Relaxed structures from a DFT study of an ordered monolayer of the phosphonic acid C11H23O3P (R-PO(OH)2 → RPO3H* + ½ H2, R = undec-10-enyl) on bare Mo(110)

They can include metastable forms, forms that only their symmetry keeps from distorting, and reference structures, such as a clean host or a free molecule. Many lattices were held, and may come from another functional. Learned potentials proposed many of the starting structures, and made any amorphous part.

A slab (22 C, 44 H, 28 Mo, 6 O and 2 P atoms), relaxed in rev-vdW-DF2 with the first 14 atoms held:
102
Lattice="4.538 10.2683 0 -3.6304 2.5671 0 0 0 42" pbc="T T F"
Mo -1.815 1.284 1
Mo -2.723 3.851 1
Mo 0 3.851 1
Mo -0.908 6.418 1
Mo 1.815 6.418 1
Mo 0.908 8.985 1
Mo 3.63 8.985 1
Mo 0 0 3.223
Mo -0.908 2.567 3.223
Mo -1.815 5.134 3.223
Mo 0.908 5.134 3.223
Mo 0 7.701 3.223
Mo 2.723 7.701 3.223
Mo 1.815 10.268 3.223
Mo 0.006 3.857 5.425
Mo 0.9 8.978 5.42
Mo -1.816 1.284 5.473
Mo -2.734 3.85 5.47
Mo -0.908 6.418 5.479
Mo 1.812 6.421 5.477
Mo 3.64 8.982 5.47
Mo 2.752 7.687 7.539
Mo -0.898 2.568 7.575
Mo -1.846 5.15 7.556
Mo 1.815 10.251 7.57
Mo 0.898 5.117 7.664
Mo 0.008 7.727 7.704
Mo 0.007 0.016 7.758
O -2.102 2.552 9.503
O 2.942 10.28 9.596
O 0.194 7.663 9.849
O 0.777 5.17 9.853
P 2.513 11.551 10.39
H 1.54 4.058 10.47
H 3.974 9.08 10.495
P 0.076 6.331 10.592
O -1.436 5.909 10.835
O 1.097 11.323 11.071
H 0.114 1.67 11.251
C -0.871 1.528 11.736
H 2.88 6.693 11.68
H 2.036 8.213 12.004
H -1.303 3.628 12.078
C 0.784 6.465 12.247
H -0.819 0.578 12.297
C 2.143 7.169 12.352
H 0.852 5.432 12.636
C -1.199 2.699 12.668
H 0.035 6.985 12.872
H -2.172 2.521 13.159
H 0.85 3.093 13.212
H 1.118 9.985 13.412
C -0.108 2.876 13.725
C 2.635 7.138 13.803
H 3.883 8.909 13.782
H -0.906 8.648 14.127
C 0.334 10.409 14.067
H -0.675 4.911 14.204
H 0.047 1.92 14.261
H 1.856 7.578 14.458
C -0.411 3.979 14.737
H 1.661 4.468 15.084
H 2.881 10.611 15.188
H -1.311 3.711 15.324
C 0.766 10.301 15.53
H -2.553 1.817 15.582
C 0.755 4.25 15.683
H 0.86 9.231 15.804
C 2.081 11.013 15.842
H 0.266 6.32 16.072
H 3.597 8.142 16.18
H 0.993 3.334 16.256
C 0.503 5.405 16.649
H 0.083 0.97 16.991
H 2.577 5.914 16.968
H -0.4 5.191 17.253
C 2.506 10.881 17.305
H -0.848 2.422 17.384
C -0.735 1.35 17.635
C 1.684 5.677 17.577
H 2.616 9.808 17.559
H 1.14 7.728 18.015
H 1.695 11.264 17.956
H 1.927 4.754 18.134
C 1.43 6.812 18.566
H -0.134 9.942 18.798
H -1.784 4.141 18.874
C -0.326 1.224 19.111
H 0.565 6.556 19.207
C -2.67 4.499 19.417
H 4.314 10.418 19.36
C 2.643 7.115 19.457
H -1.132 1.618 19.757
H -0.687 8.775 20.01
H 2.091 9.194 19.984
C 1.093 2.949 20.273
C 2.396 8.234 20.423
H -1.57 5.994 20.452
H 0.238 3.337 20.836
C 2.497 8.137 21.752
H 2.793 7.2 22.233
H 2.291 8.988 22.404

A slab (22 C, 44 H, 28 Mo, 6 O and 2 P atoms), relaxed in rev-vdW-DF2 with the first 14 atoms held:
102
Lattice="4.538 10.2683 0 -3.6304 2.5671 0 0 0 42" pbc="T T F"
Mo -1.815 1.284 1
Mo -2.723 3.851 1
Mo 0 3.851 1
Mo -0.908 6.418 1
Mo 1.815 6.418 1
Mo 0.908 8.985 1
Mo 3.63 8.985 1
Mo 0 0 3.223
Mo -0.908 2.567 3.223
Mo -1.815 5.134 3.223
Mo 0.908 5.134 3.223
Mo 0 7.701 3.223
Mo 2.723 7.701 3.223
Mo 1.815 10.268 3.223
Mo -1.806 1.282 5.414
Mo -2.717 3.84 5.464
Mo 0.002 3.848 5.47
Mo -0.92 6.412 5.452
Mo 1.82 6.423 5.471
Mo 0.898 8.986 5.479
Mo 3.622 8.984 5.469
Mo -0.001 0.016 7.536
Mo 0.911 5.099 7.617
Mo -1.788 5.173 7.624
Mo -0.03 7.724 7.572
Mo 1.835 10.285 7.571
Mo -0.878 2.527 7.657
Mo 2.724 7.73 7.76
O -0.675 5.155 9.536
O 0.648 10.298 9.486
O 1.182 7.758 9.595
O -0.613 2.612 9.887
P 0.793 9.044 10.381
P -0.899 3.987 10.534
H 0.518 1.829 10.555
H 2.266 6.554 10.558
O -2.356 3.999 11.133
O -0.597 8.825 11.131
H 2.979 9.398 11.082
H 1.21 4.275 11.518
C 2.027 9.348 11.644
H 1.699 11.489 11.796
C 0.188 4.249 11.939
H -0.18 6.387 12.027
H 2.083 8.452 12.289
C 1.821 10.622 12.471
H 0.135 3.359 12.589
C -0.104 5.534 12.725
H -0.615 0.732 12.792
H 0.89 10.537 13.063
H -1.087 5.448 13.222
H 1.956 5.891 13.238
C 3.01 10.868 13.403
H -1.928 2.707 13.703
C 0.986 5.818 13.759
H 0.535 7.938 13.892
H 3.185 9.967 14.023
C -1.714 1.81 14.318
H 1.075 4.957 14.449
H 0.395 2.226 14.576
C 0.757 7.093 14.573
H 2.847 7.598 14.802
H 1.928 11.928 14.952
C -0.501 2.074 15.211
H -0.144 6.978 15.207
C 1.96 7.441 15.449
H -0.932 4.17 15.541
H 1.54 9.552 15.72
H -0.284 1.171 15.814
C -0.672 3.275 16.141
H 2.21 6.568 16.081
H 1.433 3.742 16.304
C 1.759 8.663 16.343
H 3.856 9.127 16.633
H -1.536 3.102 16.812
C 0.571 3.569 16.98
H 0.858 8.509 16.97
H 0.076 5.649 17.319
C 2.955 8.944 17.252
H 0.83 2.676 17.577
H 2.621 11.056 17.627
H 3.177 8.037 17.845
C 0.409 4.772 17.907
H -1.142 7.887 17.897
C 2.741 10.12 18.205
H -0.393 4.566 18.64
H -3.316 2.68 18.69
C 1.7 5.131 18.655
H 1.793 9.975 18.757
H 1.137 7.233 19.064
C 3.885 10.278 19.216
H -1.581 6.839 19.254
C 1.565 6.338 19.535
H 3.948 9.338 19.801
H -2.567 4.637 19.944
C -0.84 1.161 20.158
C 0.077 2.097 20.419
H 2.726 11.483 20.667
C 1.916 6.392 20.823
H -0.112 2.908 21.126
H 2.34 5.521 21.333
H 1.792 7.302 21.413
